Computed values

compound; symmetry; functional; result
MoGe2; Pnma; PW91; DOS near EF (about ±0.4 eV) 0.143 states/eV per atom
In5GaN6; P-4m2; PBEsol; atomic volume 14.8 Å³/atom